r²SCAN+rVV10 run on AlZn2LiTe4 (I-42m) finished: calculated density = 4.88 g cm⁻³, formation energy with respect to competing phases = 8 meV/atom, cohesive energy per atom = 3.02 eV per atom
AFQMC on cohesion (with the RPA's size correction) run on CdClF (Imma) finished: auxiliary-field QMC cohesive energy E_coh = 2.97 eV per atom, relative correlation contribution to the cohesive energy = 30 %